Relaxed structures from a DFT study of these cases:
- H2 adsorbed on Cu2O(100) with 5.6 bridging OH per nm² (a model of copper's native oxide), carrying the product of O-H* + Ru(dmpd)2 → O-Ru(dmpd)* + Hdmpd
- the reaction Ru(dmpd)* + H2 → RuH* + Hdmpd on Cu2O(100) with 5.6 bridging OH per nm² (a model of copper's native oxide), carrying the product of O-H* + Ru(dmpd)2 → O-Ru(dmpd)* + Hdmpd
- the reaction Ru(dmpd)* + H2 → RuH(dmpd)* + H* (with that H on an atom that held the fragment) on Cu2O(100) with 5.6 bridging OH per nm² (a model of copper's native oxide), carrying the product of O-H* + Ru(dmpd)2 → O-Ru(dmpd)* + Hdmpd

They can include metastable forms and reference structures, such as a clean host or a free molecule. Learned potentials proposed many of the starting structures, and made any amorphous part.

A slab (C7Cu64H26O40Ru), relaxed in r2SCAN+rVV10 with the first 56 atoms held:
138
Lattice="11.9648 0 0 0 11.9648 0 0 0 27.5" pbc="T T F"
H 2.984 0.804 6.008
H 8.967 0.816 6.012
H 5.975 3.802 6.002
H 11.955 3.81 6.005
H 2.991 6.791 6.003
H 8.97 6.787 6
H -0.001 9.783 6.015
H 5.982 9.79 6.003
O 5.976 2.989 6.521
O 11.957 2.994 6.521
O 2.989 5.976 6.522
O 8.971 5.975 6.521
O 5.98 8.975 6.521
O 11.962 8.967 6.53
O 2.984 11.954 6.526
O 8.966 11.963 6.525
Cu 1.565 0.014 7.71
Cu 4.402 0.014 7.711
Cu 7.549 0.019 7.712
Cu 10.384 0.017 7.71
Cu 1.411 3.013 7.706
Cu 4.558 3.011 7.706
Cu 7.394 3.013 7.707
Cu 10.54 3.014 7.707
Cu 1.57 6.001 7.706
Cu 4.406 5.999 7.708
Cu 7.552 5.999 7.706
Cu 10.388 6.001 7.708
Cu 1.416 8.988 7.714
Cu 4.563 8.997 7.706
Cu 7.397 8.995 7.708
Cu 10.542 8.988 7.713
O 5.975 0.001 8.656
O 2.984 2.988 8.651
O 8.967 2.99 8.653
O 5.98 5.982 8.652
O 11.962 5.983 8.652
O 2.992 8.972 8.655
O 8.968 8.971 8.656
O 11.957 11.963 8.655
Cu 2.983 1.487 9.714
Cu 5.978 1.505 9.71
Cu 8.969 1.488 9.714
Cu 11.958 1.503 9.708
Cu 2.985 4.491 9.708
Cu 5.98 4.481 9.716
Cu 8.97 4.493 9.71
Cu 11.96 4.482 9.714
Cu 2.989 7.469 9.715
Cu 5.978 7.486 9.708
Cu 8.969 7.469 9.718
Cu 11.961 7.485 9.71
Cu 2.986 10.476 9.71
Cu 5.977 10.464 9.718
Cu 8.969 10.476 9.71
Cu 11.958 10.46 9.715
O 0.054 2.997 10.797
O 5.935 2.989 10.799
O 2.94 5.971 10.792
O 9.009 5.978 10.796
O 0.009 8.973 10.79
O 6.113 8.972 10.772
O 3.011 11.959 10.793
O 8.81 11.96 10.772
Cu 1.462 0.064 11.779
Cu 10.342 0.076 11.76
Cu 10.498 3.023 11.839
Cu 4.459 5.947 11.831
Cu 4.614 8.944 11.809
Cu 1.579 8.951 11.758
Cu 1.54 2.943 11.9
Cu 4.478 2.9 11.928
Cu 7.447 2.985 11.851
Cu 1.468 6.004 11.903
Cu 7.504 5.953 11.852
Cu 10.481 6.011 11.903
Cu 7.566 8.956 11.893
Cu 10.514 8.971 11.908
Cu 7.375 11.961 11.921
Cu 4.43 11.929 11.964
O 11.866 0.182 12.754
O 3.099 8.924 12.807
O 8.975 2.999 12.878
O 5.977 5.938 12.872
O 3.003 2.791 13.032
O 11.954 6.087 13.008
O 9.033 8.942 12.996
O 5.92 11.952 13.044
Cu 0.094 10.514 13.587
Cu 11.956 1.668 13.839
Cu 3.07 7.365 13.793
Cu 6.037 7.495 13.846
Cu 2.873 10.446 13.828
Cu 2.7 1.199 13.939
Cu 9.098 1.452 13.864
Cu 6.052 1.573 13.947
Cu 3.035 4.433 13.867
Cu 6.024 4.393 13.862
Cu 0.056 4.489 13.898
Cu 9.017 4.549 13.863
Cu 9.018 7.359 13.925
Cu 0.274 7.7 13.864
Cu 6.021 10.353 13.933
Cu 9.099 10.545 13.885
O 0.766 9.234 14.687
O 9.221 0.026 15.024
O 3.043 5.924 14.962
O 6.059 3.015 15.096
O 0.082 3.058 15.068
O 9.011 5.93 15.096
O 6.054 8.891 15.058
O 2.438 11.725 15.156
H 10.111 11.937 15.416
H 0.947 3.052 15.501
H 3.845 5.929 15.499
H 6.891 3.042 15.586
H 9.841 5.912 15.59
H 6.883 8.879 15.553
H 3.122 11.765 15.836
Ru 0.602 10.593 16.152
H 10.447 8.867 16.309
H 11.906 1.34 16.773
H 0.273 7.396 16.855
C 10.844 9.687 16.911
C 11.735 0.341 17.166
H 10.08 10.374 17.256
H 10.702 0.176 17.454
H 2.203 1.383 17.473
C 0.018 9.342 17.706
C 0.486 7.916 17.793
C 0.837 11.756 17.928
H 1.558 7.845 17.981
C 2.064 0.609 18.231
C 0.874 10.363 18.251
H 2.969 11.961 18.28
H 11.922 7.391 18.594
H 1.796 10.006 18.705
H 1.96 1.118 19.193

A slab (C7Cu64H28O40Ru), relaxed in r2SCAN+rVV10 with the first 56 atoms held:
140
Lattice="11.9648 0 0 0 11.9648 0 0 0 27.5" pbc="T T F"
H 2.984 0.804 6.008
H 8.967 0.816 6.012
H 5.975 3.802 6.002
H 11.955 3.81 6.005
H 2.991 6.791 6.003
H 8.97 6.787 6
H -0.001 9.783 6.015
H 5.982 9.79 6.003
O 5.976 2.989 6.521
O 11.957 2.994 6.521
O 2.989 5.976 6.522
O 8.971 5.975 6.521
O 5.98 8.975 6.521
O 11.962 8.967 6.53
O 2.984 11.954 6.526
O 8.966 11.963 6.525
Cu 1.565 0.014 7.71
Cu 4.402 0.014 7.711
Cu 7.549 0.019 7.712
Cu 10.384 0.017 7.71
Cu 1.411 3.013 7.706
Cu 4.558 3.011 7.706
Cu 7.394 3.013 7.707
Cu 10.54 3.014 7.707
Cu 1.57 6.001 7.706
Cu 4.406 5.999 7.708
Cu 7.552 5.999 7.706
Cu 10.388 6.001 7.708
Cu 1.416 8.988 7.714
Cu 4.563 8.997 7.706
Cu 7.397 8.995 7.708
Cu 10.542 8.988 7.713
O 5.975 0.001 8.656
O 2.984 2.988 8.651
O 8.967 2.99 8.653
O 5.98 5.982 8.652
O 11.962 5.983 8.652
O 2.992 8.972 8.655
O 8.968 8.971 8.656
O 11.957 11.963 8.655
Cu 2.983 1.487 9.714
Cu 5.978 1.505 9.71
Cu 8.969 1.488 9.714
Cu 11.958 1.503 9.708
Cu 2.985 4.491 9.708
Cu 5.98 4.481 9.716
Cu 8.97 4.493 9.71
Cu 11.96 4.482 9.714
Cu 2.989 7.469 9.715
Cu 5.978 7.486 9.708
Cu 8.969 7.469 9.718
Cu 11.961 7.485 9.71
Cu 2.986 10.476 9.71
Cu 5.977 10.464 9.718
Cu 8.969 10.476 9.71
Cu 11.958 10.46 9.715
O 6.003 2.991 10.792
O 11.939 2.991 10.783
O 3.005 5.978 10.787
O 8.996 5.977 10.797
O 0.011 8.97 10.786
O 5.883 8.97 10.796
O 3.027 11.96 10.791
O 8.995 11.962 10.786
Cu 10.497 0.031 11.846
Cu 1.476 2.959 11.838
Cu 4.501 5.982 11.849
Cu 7.407 8.955 11.824
Cu 10.453 8.951 11.824
Cu 1.541 0.015 11.864
Cu 4.502 2.965 11.851
Cu 7.497 2.992 11.866
Cu 10.47 2.992 11.885
Cu 1.524 5.959 11.866
Cu 7.498 5.988 11.866
Cu 10.498 5.966 11.869
Cu 1.489 9.013 11.878
Cu 4.43 8.977 11.94
Cu 7.511 11.948 11.865
Cu 4.525 11.953 11.858
O 0.038 0.063 12.907
O 2.98 2.919 12.885
O 0.04 5.945 12.935
O 5.99 6.001 12.923
O 8.927 8.943 12.853
O 6.02 11.951 12.933
O 8.981 2.988 12.958
O 2.932 9.023 13.019
Cu 3.089 4.499 13.805
Cu 9.017 7.398 13.849
Cu 11.874 7.566 13.816
Cu 11.756 10.421 13.769
Cu 8.996 10.51 13.825
Cu 3.233 1.405 13.884
Cu 8.991 1.397 13.879
Cu 0.03 1.601 13.898
Cu 6.098 1.58 13.851
Cu 0.056 4.375 13.883
Cu 6.066 4.419 13.855
Cu 8.996 4.573 13.885
Cu 6.075 7.566 13.879
Cu 6.082 10.367 13.87
Cu 2.918 7.487 14.036
Cu 3.202 10.535 14.029
O 11.566 8.999 14.873
O 6.104 3 15.04
O 3.214 5.906 14.983
O 8.964 11.92 15.037
O 3.501 0.058 15.117
O 0.037 2.992 15.112
O 8.97 5.996 15.065
O 6.121 8.967 15.087
H 4.127 5.928 15.302
H 4.432 0.09 15.379
H 6.938 3.012 15.527
H 6.976 8.966 15.537
H 9.784 11.901 15.548
H 0.87 2.99 15.602
H 9.778 5.986 15.592
H 1.778 10.559 15.633
H 11.912 6.358 16.136
Ru 1.236 8.945 16.067
H 1.068 10.642 16.183
H 4.107 8.777 16.522
C 0.72 6.905 16.678
H 1.63 6.338 16.799
H 3.183 7.268 16.942
H 10.2 7.907 16.915
C 3.182 8.346 16.898
C 0.248 7.847 17.625
H 3.718 10.845 17.566
C 2.473 9.124 17.839
C 10.736 7.989 17.865
C 1.118 8.829 18.201
H 10.483 8.95 18.313
C 3.042 10.432 18.316
H 10.381 7.191 18.524
H 2.266 11.172 18.521
H 0.628 9.577 18.82
H 3.615 10.274 19.234

A slab (C7Cu64H28O40Ru), relaxed in r2SCAN+rVV10 with the first 56 atoms held:
140
Lattice="11.9648 0 0 0 11.9648 0 0 0 27.5" pbc="T T F"
H 2.984 0.804 6.008
H 8.967 0.816 6.012
H 5.975 3.802 6.002
H 11.955 3.81 6.005
H 2.991 6.791 6.003
H 8.97 6.787 6
H -0.001 9.783 6.015
H 5.982 9.79 6.003
O 5.976 2.989 6.521
O 11.957 2.994 6.521
O 2.989 5.976 6.522
O 8.971 5.975 6.521
O 5.98 8.975 6.521
O 11.962 8.967 6.53
O 2.984 11.954 6.526
O 8.966 11.963 6.525
Cu 1.565 0.014 7.71
Cu 4.402 0.014 7.711
Cu 7.549 0.019 7.712
Cu 10.384 0.017 7.71
Cu 1.411 3.013 7.706
Cu 4.558 3.011 7.706
Cu 7.394 3.013 7.707
Cu 10.54 3.014 7.707
Cu 1.57 6.001 7.706
Cu 4.406 5.999 7.708
Cu 7.552 5.999 7.706
Cu 10.388 6.001 7.708
Cu 1.416 8.988 7.714
Cu 4.563 8.997 7.706
Cu 7.397 8.995 7.708
Cu 10.542 8.988 7.713
O 5.975 0.001 8.656
O 2.984 2.988 8.651
O 8.967 2.99 8.653
O 5.98 5.982 8.652
O 11.962 5.983 8.652
O 2.992 8.972 8.655
O 8.968 8.971 8.656
O 11.957 11.963 8.655
Cu 2.983 1.487 9.714
Cu 5.978 1.505 9.71
Cu 8.969 1.488 9.714
Cu 11.958 1.503 9.708
Cu 2.985 4.491 9.708
Cu 5.98 4.481 9.716
Cu 8.97 4.493 9.71
Cu 11.96 4.482 9.714
Cu 2.989 7.469 9.715
Cu 5.978 7.486 9.708
Cu 8.969 7.469 9.718
Cu 11.961 7.485 9.71
Cu 2.986 10.476 9.71
Cu 5.977 10.464 9.718
Cu 8.969 10.476 9.71
Cu 11.958 10.46 9.715
O 9.035 0 10.794
O 5.989 2.989 10.795
O 11.945 2.989 10.783
O 2.999 5.976 10.786
O 9.016 5.976 10.793
O 5.876 8.971 10.778
O 11.959 8.971 10.794
O 2.972 11.962 10.794
Cu 4.503 5.962 11.845
Cu 7.389 8.967 11.805
Cu 10.419 8.97 11.81
Cu 4.483 11.954 11.845
Cu 7.521 11.957 11.839
Cu 1.471 2.975 11.851
Cu 4.485 2.978 11.856
Cu 7.492 2.979 11.862
Cu 10.473 2.985 11.88
Cu 1.537 6.015 11.897
Cu 7.513 5.966 11.851
Cu 10.511 5.987 11.873
Cu 1.472 8.961 11.887
Cu 4.405 8.977 11.882
Cu 1.519 11.919 11.918
Cu 10.522 11.936 11.89
O 8.89 8.959 12.842
O 2.969 2.968 12.905
O 8.983 2.981 12.949
O 6.007 5.952 12.906
O 6.005 11.952 12.882
O 0.043 6.037 12.957
O 2.937 8.971 12.99
O 0.039 11.888 13.002
Cu 6.048 1.557 13.839
Cu 3.2 7.343 13.837
Cu 8.875 7.4 13.837
Cu 6.016 7.537 13.846
Cu 6.021 10.38 13.84
Cu 8.897 10.513 13.831
Cu 3.146 1.419 13.87
Cu 8.964 1.396 13.877
Cu 11.96 1.552 13.851
Cu 0.002 4.448 13.864
Cu 6.042 4.375 13.851
Cu 3.117 4.527 13.86
Cu 8.935 4.565 13.882
Cu 11.59 7.564 13.894
Cu 11.592 10.341 13.924
Cu 3.146 10.559 13.919
O 6.035 2.961 15.047
O 11.923 3.002 15.006
O 3.268 5.932 15.049
O 8.808 5.992 15.05
O 11.107 8.941 14.971
O 6.008 8.963 15.034
O 8.87 11.925 15.038
O 3.327 0.036 15.084
H 1.896 9.225 15.187
H 1.63 8.339 15.342
H 4.236 0.06 15.414
H 4.148 5.889 15.446
H 0.757 3 15.548
H 6.832 8.959 15.538
H 6.858 2.963 15.552
H 9.588 6.033 15.616
H 9.673 11.873 15.572
Ru 0.603 9.36 16.271
H 1.398 0.758 16.545
H 11.588 0.794 16.61
H 4.04 9.308 16.985
H 3.47 7.638 17.082
C 0.527 0.541 17.167
H 10.363 10.894 17.37
H 2.643 11.081 17.536
C 3.474 8.601 17.595
C 0.513 11.069 17.61
H 1.287 7.076 17.707
C 11.251 10.358 17.696
C 2.064 9.058 17.844
C 1.792 10.447 17.769
C 1.003 8.102 17.928
H 0.553 1.19 18.049
H 3.997 8.467 18.547
H 11.055 9.652 18.49
H 0.218 8.19 18.667

A slab (C7Cu64H26O40Ru), relaxed in r2SCAN+rVV10 with the first 56 atoms held:
138
Lattice="11.9648 0 0 0 11.9648 0 0 0 27.5" pbc="T T F"
H 2.984 0.804 6.008
H 8.967 0.816 6.012
H 5.975 3.802 6.002
H 11.955 3.81 6.005
H 2.991 6.791 6.003
H 8.97 6.787 6
H -0.001 9.783 6.015
H 5.982 9.79 6.003
O 5.976 2.989 6.521
O 11.957 2.994 6.521
O 2.989 5.976 6.522
O 8.971 5.975 6.521
O 5.98 8.975 6.521
O 11.962 8.967 6.53
O 2.984 11.954 6.526
O 8.966 11.963 6.525
Cu 1.565 0.014 7.71
Cu 4.402 0.014 7.711
Cu 7.549 0.019 7.712
Cu 10.384 0.017 7.71
Cu 1.411 3.013 7.706
Cu 4.558 3.011 7.706
Cu 7.394 3.013 7.707
Cu 10.54 3.014 7.707
Cu 1.57 6.001 7.706
Cu 4.406 5.999 7.708
Cu 7.552 5.999 7.706
Cu 10.388 6.001 7.708
Cu 1.416 8.988 7.714
Cu 4.563 8.997 7.706
Cu 7.397 8.995 7.708
Cu 10.542 8.988 7.713
O 5.975 0.001 8.656
O 2.984 2.988 8.651
O 8.967 2.99 8.653
O 5.98 5.982 8.652
O 11.962 5.983 8.652
O 2.992 8.972 8.655
O 8.968 8.971 8.656
O 11.957 11.963 8.655
Cu 2.983 1.487 9.714
Cu 5.978 1.505 9.71
Cu 8.969 1.488 9.714
Cu 11.958 1.503 9.708
Cu 2.985 4.491 9.708
Cu 5.98 4.481 9.716
Cu 8.97 4.493 9.71
Cu 11.96 4.482 9.714
Cu 2.989 7.469 9.715
Cu 5.978 7.486 9.708
Cu 8.969 7.469 9.718
Cu 11.961 7.485 9.71
Cu 2.986 10.476 9.71
Cu 5.977 10.464 9.718
Cu 8.969 10.476 9.71
Cu 11.958 10.46 9.715
O 6.008 2.991 10.791
O 11.931 2.989 10.787
O 3.022 5.979 10.785
O 8.962 5.977 10.795
O 0.052 8.97 10.783
O 5.868 8.97 10.797
O 3.018 11.959 10.79
O 8.999 11.963 10.791
Cu 1.474 2.963 11.837
Cu 4.508 2.979 11.849
Cu 1.527 5.931 11.84
Cu 10.477 5.94 11.844
Cu 7.415 8.964 11.793
Cu 10.471 8.962 11.776
Cu 1.54 0.028 11.872
Cu 10.505 0.028 11.853
Cu 7.49 2.99 11.881
Cu 10.459 2.985 11.889
Cu 4.494 5.977 11.878
Cu 7.472 5.978 11.878
Cu 1.524 8.974 11.886
Cu 4.513 11.955 11.854
Cu 7.504 11.958 11.859
Cu 4.437 8.97 11.969
O 8.951 8.96 12.804
O 0.044 0.065 12.925
O 2.987 2.952 12.878
O 0.032 5.883 12.892
O 6.004 11.956 12.925
O 8.973 2.989 12.972
O 5.974 5.987 12.956
O 2.943 8.979 13.06
Cu 2.966 4.513 13.836
Cu 9.033 7.409 13.801
Cu 11.89 7.494 13.773
Cu 11.832 10.405 13.772
Cu 9.032 10.516 13.792
Cu 3.173 1.417 13.862
Cu 9.018 1.395 13.884
Cu 0.012 1.61 13.908
Cu 6.06 1.573 13.862
Cu 0.023 4.356 13.904
Cu 6.039 4.41 13.888
Cu 9.027 4.578 13.892
Cu 6.176 7.558 13.879
Cu 6.184 10.389 13.861
Cu 2.835 7.434 14.034
Cu 2.974 10.484 14.121
O 11.512 8.934 14.78
O 9.035 6.027 15.037
O 6.339 8.982 15.044
O 9.02 11.905 15.025
O 3.362 0.06 15.096
O 6.053 2.983 15.06
O 11.93 2.987 15.142
O 2.924 5.894 15.059
H 4.297 0.027 15.347
H 7.226 8.98 15.429
H 3.756 5.874 15.55
H 9.855 6.048 15.546
H 9.839 11.893 15.536
H 6.875 2.988 15.567
H 0.776 2.987 15.666
Ru 1.053 9.219 15.993
H 4.198 7.691 16.54
H 11.852 0.449 16.601
H 1.651 0.64 16.598
H 4.657 9.357 16.836
H 1.957 6.869 17.075
C 0.803 0.25 17.163
C 4.088 8.521 17.24
H 10.838 10.32 17.192
C 0.958 10.747 17.442
H 3.083 10.932 17.364
C 1.629 7.835 17.452
C 2.643 8.855 17.461
C 11.781 9.882 17.519
C 2.284 10.217 17.534
H 0.723 0.797 18.109
H 4.547 8.21 18.185
H 0.906 7.756 18.257
H 11.659 9.163 18.321

A slab (C7Cu64H26O40Ru), relaxed in r2SCAN+rVV10 with the first 56 atoms held:
138
Lattice="11.9648 0 0 0 11.9648 0 0 0 27.5" pbc="T T F"
H 2.984 0.804 6.008
H 8.967 0.816 6.012
H 5.975 3.802 6.002
H 11.955 3.81 6.005
H 2.991 6.791 6.003
H 8.97 6.787 6
H -0.001 9.783 6.015
H 5.982 9.79 6.003
O 5.976 2.989 6.521
O 11.957 2.994 6.521
O 2.989 5.976 6.522
O 8.971 5.975 6.521
O 5.98 8.975 6.521
O 11.962 8.967 6.53
O 2.984 11.954 6.526
O 8.966 11.963 6.525
Cu 1.565 0.014 7.71
Cu 4.402 0.014 7.711
Cu 7.549 0.019 7.712
Cu 10.384 0.017 7.71
Cu 1.411 3.013 7.706
Cu 4.558 3.011 7.706
Cu 7.394 3.013 7.707
Cu 10.54 3.014 7.707
Cu 1.57 6.001 7.706
Cu 4.406 5.999 7.708
Cu 7.552 5.999 7.706
Cu 10.388 6.001 7.708
Cu 1.416 8.988 7.714
Cu 4.563 8.997 7.706
Cu 7.397 8.995 7.708
Cu 10.542 8.988 7.713
O 5.975 0.001 8.656
O 2.984 2.988 8.651
O 8.967 2.99 8.653
O 5.98 5.982 8.652
O 11.962 5.983 8.652
O 2.992 8.972 8.655
O 8.968 8.971 8.656
O 11.957 11.963 8.655
Cu 2.983 1.487 9.714
Cu 5.978 1.505 9.71
Cu 8.969 1.488 9.714
Cu 11.958 1.503 9.708
Cu 2.985 4.491 9.708
Cu 5.98 4.481 9.716
Cu 8.97 4.493 9.71
Cu 11.96 4.482 9.714
Cu 2.989 7.469 9.715
Cu 5.978 7.486 9.708
Cu 8.969 7.469 9.718
Cu 11.961 7.485 9.71
Cu 2.986 10.476 9.71
Cu 5.977 10.464 9.718
Cu 8.969 10.476 9.71
Cu 11.958 10.46 9.715
O 6.042 2.99 10.785
O 11.912 2.993 10.787
O 2.996 5.977 10.791
O 8.982 5.977 10.798
O 0.053 8.971 10.785
O 5.933 8.971 10.795
O 3.004 11.958 10.79
O 8.927 11.962 10.791
Cu 1.484 0.043 11.815
Cu 10.436 0.042 11.838
Cu 1.471 2.985 11.813
Cu 4.536 2.967 11.825
Cu 1.555 8.948 11.849
Cu 7.457 8.966 11.825
Cu 10.501 8.978 11.825
Cu 7.502 2.992 11.899
Cu 10.446 3.002 11.9
Cu 1.509 5.963 11.869
Cu 4.485 5.98 11.865
Cu 7.489 5.982 11.874
Cu 10.482 5.979 11.87
Cu 4.493 8.947 11.945
Cu 4.477 11.945 11.881
Cu 7.45 11.955 11.89
O 3.006 2.929 12.825
O 11.954 0.126 12.872
O 0.02 5.97 12.94
O 5.979 5.99 12.93
O 8.979 8.975 12.856
O 8.971 2.994 13.001
O 2.993 8.923 13.012
O 5.954 11.944 12.967
Cu 2.887 1.39 13.81
Cu 2.993 4.463 13.819
Cu 9.061 7.425 13.844
Cu 0.034 7.585 13.841
Cu 9.048 10.533 13.837
Cu 11.911 10.498 13.787
Cu 9.017 1.402 13.914
Cu 5.997 1.562 13.894
Cu 0.003 1.652 13.891
Cu 0.025 4.412 13.907
Cu 5.994 4.413 13.87
Cu 9.031 4.591 13.906
Cu 6.158 7.551 13.876
Cu 6.147 10.374 13.893
Cu 2.825 10.475 13.964
Cu 2.835 7.397 14.053
O 11.812 9.063 14.858
O 2.694 0.012 15.02
O 2.928 5.818 15.049
O 5.968 2.995 15.058
O 11.944 3.025 15.13
O 9.06 6.033 15.064
O 6.272 8.958 15.074
O 9.039 11.921 15.067
H 9.895 6.027 15.55
H 7.146 8.958 15.485
H 0.801 3.021 15.635
H 6.779 2.999 15.582
H 3.742 5.823 15.567
H 9.873 11.911 15.553
H 3.412 0.011 15.665
Ru 1.558 9.067 15.906
H 4.341 8.331 16.219
H 4.703 10.609 16.615
H 11.758 7.16 16.772
C 3.392 8.288 16.753
C 0.728 7.591 17.132
H 3.178 7.317 17.182
H 10.51 9.159 17.195
C 3.054 9.49 17.426
H 1.437 6.848 17.473
C 4.045 10.622 17.489
H 3.563 11.598 17.593
C 0.589 8.879 17.745
C 1.738 9.717 17.931
C 11.193 9.466 17.991
H 11.221 10.556 18.024
H 1.53 10.732 18.266
H 4.692 10.491 18.362
H 10.788 9.104 18.941

A slab (C7Cu64H28O40Ru), relaxed in r2SCAN+rVV10 with the first 56 atoms held:
140
Lattice="11.9648 0 0 0 11.9648 0 0 0 27.5" pbc="T T F"
H 2.984 0.804 6.008
H 8.967 0.816 6.012
H 5.975 3.802 6.002
H 11.955 3.81 6.005
H 2.991 6.791 6.003
H 8.97 6.787 6
H -0.001 9.783 6.015
H 5.982 9.79 6.003
O 5.976 2.989 6.521
O 11.957 2.994 6.521
O 2.989 5.976 6.522
O 8.971 5.975 6.521
O 5.98 8.975 6.521
O 11.962 8.967 6.53
O 2.984 11.954 6.526
O 8.966 11.963 6.525
Cu 1.565 0.014 7.71
Cu 4.402 0.014 7.711
Cu 7.549 0.019 7.712
Cu 10.384 0.017 7.71
Cu 1.411 3.013 7.706
Cu 4.558 3.011 7.706
Cu 7.394 3.013 7.707
Cu 10.54 3.014 7.707
Cu 1.57 6.001 7.706
Cu 4.406 5.999 7.708
Cu 7.552 5.999 7.706
Cu 10.388 6.001 7.708
Cu 1.416 8.988 7.714
Cu 4.563 8.997 7.706
Cu 7.397 8.995 7.708
Cu 10.542 8.988 7.713
O 5.975 0.001 8.656
O 2.984 2.988 8.651
O 8.967 2.99 8.653
O 5.98 5.982 8.652
O 11.962 5.983 8.652
O 2.992 8.972 8.655
O 8.968 8.971 8.656
O 11.957 11.963 8.655
Cu 2.983 1.487 9.714
Cu 5.978 1.505 9.71
Cu 8.969 1.488 9.714
Cu 11.958 1.503 9.708
Cu 2.985 4.491 9.708
Cu 5.98 4.481 9.716
Cu 8.97 4.493 9.71
Cu 11.96 4.482 9.714
Cu 2.989 7.469 9.715
Cu 5.978 7.486 9.708
Cu 8.969 7.469 9.718
Cu 11.961 7.485 9.71
Cu 2.986 10.476 9.71
Cu 5.977 10.464 9.718
Cu 8.969 10.476 9.71
Cu 11.958 10.46 9.715
O 9.051 0 10.784
O 5.999 2.991 10.795
O 11.948 2.989 10.783
O 2.993 5.979 10.786
O 8.989 5.975 10.794
O 0.036 8.969 10.799
O 5.881 8.97 10.784
O 2.945 11.962 10.798
Cu 4.515 0.021 11.75
Cu 1.493 3.007 11.819
Cu 7.416 8.945 11.791
Cu 10.463 8.952 11.811
Cu 7.523 11.958 11.798
Cu 4.491 3.002 11.854
Cu 7.498 2.98 11.871
Cu 10.481 2.988 11.878
Cu 1.518 6.031 11.88
Cu 4.484 5.964 11.859
Cu 7.483 5.96 11.854
Cu 10.485 5.985 11.87
Cu 1.513 8.966 11.903
Cu 4.44 9.022 11.933
Cu 1.459 11.915 11.881
Cu 10.507 11.954 11.911
O 8.928 8.922 12.827
O 6.005 11.95 12.823
O 2.972 3.022 12.899
O 5.982 5.951 12.921
O 0.022 6.05 12.942
O 9 2.972 12.951
O 2.971 9.017 13.037
O 0.01 11.854 13.012
Cu 3.215 1.415 13.765
Cu 6.015 1.549 13.815
Cu 0.151 4.451 13.83
Cu 8.854 7.36 13.812
Cu 6.018 7.541 13.844
Cu 6.135 10.376 13.77
Cu 8.871 10.5 13.79
Cu 8.866 1.386 13.863
Cu 5.992 4.373 13.864
Cu 8.908 4.548 13.886
Cu 3.056 4.588 13.859
Cu 3.092 7.411 13.923
Cu 11.591 7.552 13.92
Cu 11.558 10.291 13.948
Cu 0.285 1.406 14.007
H 3.961 11.201 14.33
Cu 2.045 9.888 14.392
O 3.767 0.036 14.844
O 5.97 2.947 15.044
O 0.252 2.999 14.952
O 6.034 8.99 14.994
O 8.718 11.904 15.002
O 3.105 5.972 15.083
O 8.773 5.974 15.051
O 11.063 8.871 15.108
H 1.078 3.015 15.455
H 6.834 8.972 15.534
H 6.788 2.953 15.556
H 3.94 5.955 15.566
H 9.557 6.02 15.613
H 1.228 10.462 15.57
H 9.462 11.885 15.616
H 11.699 8.892 15.836
Ru 2.012 0.022 15.977
H 3.423 2.556 16.367
H 11.184 0.226 16.6
H 5.153 1.06 16.848
C 2.663 1.951 16.86
C 0.178 0.592 16.964
H 0.163 1.654 17.161
H 1.812 2.511 17.23
H 11.346 10.106 17.514
C 3.155 0.832 17.575
C 4.633 0.584 17.679
H 4.868 11.484 17.672
C 0.888 11.618 17.759
H 0.955 9.471 18.058
C 0.255 10.305 18.138
C 2.278 11.773 18.067
H 2.758 10.917 18.534
H 5.009 1.019 18.61
H 11.869 10.354 19.173
